Simulation summary

| Formula | Space group | Case | Theory | Defect formation energy [eV] |
|---|---|---|---|---|
| Li$_2$RhPtGa$_4$ | R-3m | neutral rhodium antisite on the lithium site, supercell size: 32 atoms, reference: pure elements | PET-OMat-S (machine-learned potential) | -0.2 |